DFT results

* MgAl2Se4 in P-42m: PET-OMAD-S (machine-learned potential) (remark: without LO-TO splitting) highest Γ-point phonon frequency 406 1/cm